DFT results

amorphous indium gallium oxide with an atomic In:Ga ratio of 1:2, O atom (bonded to 1 In and 2 Ga; 3.07 Å from the defect) at an O vacancy holding two H (charge 0; as two H on metals; the missing O was bonded to 4 Ga; nearest metals Ga at 1.6 Å, Ga at 2.1 Å, Ga at 2.3 Å, Ga at 2.3 Å and Ga at 3.2 Å)
functional: r2SCAN
remark: not checked against measurements; a learned potential made the glass; with the core hole its sign may differ
initial-state O 1s binding-energy shift (relative to its element's mean in the defect-free film): -0.05 eV
initial-state O 1s binding-energy shift (relative to the same atom without the defect): -0.20 eV